Calculated properties

AgGaTe2 (R3m) | r2SCAN+SOC (remark: doubtful: the average over energy may be far from the value at the Fermi level itself, and can even change the other way) | DOS near EF (about ±0.4 eV) 0.229 states/eV per atom
Sc3FeSi3 (C2/m) | HISS | DOS near EF (about ±0.4 eV) 0.387 states/eV per atom